Q: What does TASK on r2SCAN geometries give for GaN:Al (P6_3mc, N_Al = 6.1×10²⁰ cm⁻³, substitutional on 1.39% of the Ga sublattice) (neutral dopants in a periodic supercell, undoped r2SCAN lattice parameters, without SOC) (remark: not checked against measurements)?
A: The ratio of doped to pristine conduction band velocity where E_F would lie with one electron per dopant, corrected for the array's zone folding is 1, the spectral weight of the unfolded conduction band at the level corresponding to one electron per dopant is 100 %, the Al contribution to the conduction band at the energy reached by filling it with one electron per dopant is 0.1 % and the fraction of the conduction band on the replaced host atom prior to doping, at the filling level for one electron per dopant is 0.5 %.

Q: What does PBE0-D3(BJ)/SMD//B3LYP-D4 give for the aqueous cleavage of the Nb-N bond of NbO(OH)2-NHNbO(OH)2 (a cluster model of the oxidised surface of a nitride of Nb) by HF2⁻ (3 further explicit waters, etchant at 1 mol/L, a path on which the metal first binds the new group) (remark: this method missed its lab check; includes the metal's uptake of water; the metal may hold too few waters; forms with a further bridge, which can be much lower, were left out)?
A: The G_rel of the reactant complex (RC) at 25 °C, with the infinitely separated reactants set to zero is -61.6 kJ mol⁻¹, the ΔG_TS1 relative to the sum of the isolated reactants (Nb–F bond making, T = 25 °C) is -37.4 kJ mol⁻¹, the Gibbs free energy change at 25 °C from the separated reactants to the second intermediate, with the bond intact and a new non-water ligand on the metal center is -102.5 kJ mol⁻¹ and the G(product complex) − G(separated reactants) at 25 °C is -149.8 kJ mol⁻¹.

Q: What does r2SCAN give for an O atom (bonded to 1 In, 1 Ga and 1 Zn; 2.86 Å from the defect) at an O vacancy (charge 0; the missing O was bonded to 2 Ga and 1 Zn; nearest metals Ga at 1.5 Å, Ga at 1.6 Å, Zn at 1.9 Å, Ga at 3.5 Å and Zn at 3.5 Å) in amorphous In-Ga-Zn oxide (In:Ga:Zn = 1:3:2) (remark: not checked against measurements; a learned potential made the glass; with the core hole its sign may differ)?
A: The initial-state O 1s binding energy relative to the average for oxygen in the defect-free film is -0.04 eV and the O 1s binding energy shift without final-state effects, relative to the same atom in the absence of the defect is -0.14 eV.

Task: estimate the HSE06 result for the zinc–hydrogen complex (Zn(Al)–H(i)) in α-Al2O3 [R-3c] (charge +1, spin 1/2, about C1 symmetry, nucleus: O with 3 Al at 1.87 to 1.90 Å and 1 Zn at 2.23 Å, 2.63 Å from the atom with the most spin).
Answer: l = 1 component of the spin population in the atom's PAW sphere 0.033 electrons

Task: estimate the transition-state theory on RPBE//r2SCAN+rVV10 result for the reaction O-Mn(C5H5)* + H2O → O-Mn(OH)* + CpH (co-reactant's ligand exchange; following O-H* + MnCp2 → O-Mn(C5H5)* + CpH; the grafted Mn is bonded to one O and one OH of the surface) on α-cristobalite SiO2(101) surface with a single-silanol density of 4.9 nm⁻² (1.63 nm² slab cell) (remark: r2SCAN+rVV10 missed its lab check on barriers; a lower path may exist; the reference surface isn't in its lowest form; the reference surface relaxed to a lower form).
Answer: log10 of the rate in s⁻¹ per unoccupied site for gas-phase reactant at 1 Torr crossing the barrier at 100 °C -0.7, log10 of the rate in s⁻¹ per unoccupied site for gas-phase reactant at 1 Torr crossing the barrier at 200 °C -0.2, log10 of the rate in s⁻¹ per unoccupied site for gas-phase reactant at 1 Torr crossing the barrier at 300 °C 0.1, log10 of the rate in s⁻¹ per unoccupied site for gas-phase reactant at 1 Torr crossing the barrier at 400 °C 0.4, log10(k/s⁻¹) from the adsorbed state at 100 °C 7.7 and log10(k/s⁻¹) from the adsorbed state at 200 °C 8.8

Task: estimate the transition-state theory on r2SCAN+rVV10 result for one H2 molecule in LaAlO3 with an amorphous structure (at one cell's bottleneck, in a ring of 1 Al, 3 La and 4 O atoms, centred 1.83 Å from the nearest atom of the undisturbed glass, closest contact H to O 1.89 Å) (remark: not checked against measurements; a learned potential made the glass; for the intact gas, which may also react with the glass; a lower path may be missing; uncertain by an order of magnitude or more; a real film may be far more permeable).
Answer: log_10 of the 25 °C dilute-gas permeability through that cell, expressed in mol s⁻¹ m⁻¹ Pa⁻¹ -39.0, log_10 of the 200 °C dilute-gas permeability through that cell, expressed in mol s⁻¹ m⁻¹ Pa⁻¹ -29.7 and log_10 of the 400 °C dilute-gas permeability through that cell, expressed in mol s⁻¹ m⁻¹ Pa⁻¹ -25.0

Task: estimate the r2SCAN result for Be-doped AlSb (F-43m, 2.7×10²⁰ cm⁻³, 1.56% of Al sites substituted) (ordered neutral dopants, r2SCAN+rVV10 lattice parameters of the pristine host, spin-orbit coupling neglected) (remark: not checked against measurements).
Answer: distance of the Fermi level below the top of the valence band when as many holes are added to the undoped host's rigid bands 0.110 eV and D(E_F) for rigid bands of the pure host at matched hole density 3.7e+21 per eV per cm³

Task: estimate the r2SCAN result for an yttrium dopant on a titanium site (YTi) in anatase TiO2 [I4_1/amd] (spin magnetic moments of 1 and 0 μB in charge states 0 and -1, respectively) (remark: the same atoms are lower as another defect; from an extrapolated curve; such barriers missed their lab check, and real ones can be far lower).
Answer: Marcus electron-capture barrier, q = 0 0.29 eV